VCaPbO₄ (I4mm) was studied in PBE+U, where its net moment equals 0.14 μB per atom.